{"compound": "a free-standing (110) film of 6 cation layers cut from tetragonal (P42/nmc) Hf0.5Zr0.5O2", "system": "indexed on a 3.6 × 3.6 × 5.2 Å cell, Hf and Zr in alternate planes, with 4 H2O taken up on each face per 26 Å² cell", "method": "r2SCAN on r2SCAN+rVV10 geometries", "remark": "the same calculation in r2SCAN+rVV10 missed its lab check", "E_surf (mean of both faces, relative to the crystal and free H2O at 0 K) [J m⁻²]": -1.07, "ΔE_ads per H2O vs. the bare slab (exothermic if negative) [eV]": -1.224}
{"compound": "substrate-free ZrO2 film 5 cation layers thick, cut parallel to the (111) plane of the monoclinic P21/c crystal", "system": "-3% in-plane biaxial strain, unpassivated", "method": "r2SCAN on r2SCAN+rVV10 geometries", "remark": "not checked against measurements", "E_surf (mean of both faces, relative to the equally strained crystal) [J m⁻²]": 1.23, "E_rel (ref. bulk m-phase, P21/c, at zero strain) [meV per cation]": 436.0, "relative energy of the identically strained bulk counterpart (unstrained monoclinic P21/c bulk taken as zero) [meV per cation]": 78.1, "vacuum-level difference ΔE_vac between the two sides (absolute value) [eV]": 0.00}
{"compound": "free-standing (011) slab of polar orthorhombic (Pca21) HfO2 with 6 cation layers", "system": "P ∥ c, 1×2 cell, 1 O²⁻ moved (P− face → P+ face) per 74 Å²", "method": "r2SCAN on r2SCAN+rVV10 geometries", "remark": "not checked against measurements", "E_surf (mean of both faces) [J m⁻²]": 1.73, "energy measured from that of the bulk P21/c monoclinic structure [meV per cation]": 729.3, "relative energy of the parent bulk polymorph, referenced to bulk monoclinic P21/c [meV per cation]": 61.7, "E(film with charges on its faces) − E(bare film), per charge pair [eV]": -2.166, "ΔE_vac (P+ surface minus P− surface) [eV]": -0.66}
{"compound": "freestanding anatase-phase (I41/amd) TiO2 nanosheet with (001) faces and 6 cation layers", "system": "2×2 cell, with 1 × (O replaced by 2 Cl) on each face per 57 Å² cell", "method": "r2SCAN on r2SCAN+rVV10 geometries", "remark": "not checked against measurements", "E_surf (mean of both faces, relative to the crystal and free HCl and H2O at 0 K) [J m⁻²]": 0.70, "oxygen-to-chlorine substitution energy of the bare film per O replaced by 2 Cl (reactant HCl, byproduct H2O, negative if favorable) [eV]": -1.702, "vacuum-level difference ΔE_vac between the two sides (absolute value) [eV]": 0.00}
{"compound": "cubic nickel silicide NiSi2", "space_group": "Fm-3m, #225", "system": "(100) surface, outer planes as cut: Si2/Ni/Si2/Ni at depths of 0.0/1.4/2.7/4.1 Å", "method": "optB88-vdW//rev-vdW-DF2", "remark": "not checked against measurements; in this method the crystal is unstable against its neighbouring phases", "E_surf (at mid-range chemical potentials) [J m⁻²]": 1.51}
{"compound": "orthorhombic hafnium silicide HfSi", "space_group": "Pnma, #62", "system": "(011) surface, outer planes as cut: Si2/Si2/Hf2/Hf2 at depths of 0.0/0.7/1.5/2.2 Å, axes: 6.9 × 3.8 × 5.2 Å", "method": "r2SCAN+rVV10//rev-vdW-DF2", "remark": "not checked against measurements", "E_surf (at mid-range chemical potentials) [J m⁻²]": 2.36}